Simulation summary

Task: estimate the r2SCAN+rVV10 result for LiNa2PSe4 [I-4, tetragonal].
Answer: calculated band gap 1.7 eV

Task: estimate the HSE06 result for Sr2MnZrO6 [Fm-3m].
Answer: sizes of the largest moments within atomic spheres (Mn) 2.59 μB

Q: What does r2SCAN+U give for yttrium chromate(V) [P21/c, monoclinic]?
A: The nearest neighbours (Cr–O) is 1.68 Å and the nearest neighbours (Y–O) is 2.35 Å.

Task: estimate the r2SCAN result for 237Np Mössbauer spectroscopy of NpAgRbCl6 [P-31c, trigonal].
Answer: isomer shift against NpAl2 (Np) -4 mm/s

Task: estimate the r2SCAN result for AlAu6Mg8 [R-3, rhombohedral].
Answer: elastic constant (C11) 120 GPa, elastic constant (C12) 62.7 GPa, elastic constant (C13) 51.1 GPa, elastic constant (C33) 131 GPa, elastic constant (C44) 41.4 GPa and elastic constant (C14) 0.2 GPa

Task: estimate the r2SCAN result for Ag3Mg5 [I4/mcm, tetragonal].
Answer: volume 19 Å³/atom

Task: estimate the r2SCAN result for GaMg2La3 [Cmmm, orthorhombic].
Answer: elastic constant (C11) 82.3 GPa, elastic constant (C12) 8.1 GPa, elastic constant (C13) 30.6 GPa, elastic constant (C22) 67.8 GPa, elastic constant (C23) 35.3 GPa and elastic constant (C33) 56.4 GPa

Q: What does r2SCAN give for Bi2Ni2HfMg [I-42d, tetragonal]?
A: The bulk modulus is 99 GPa.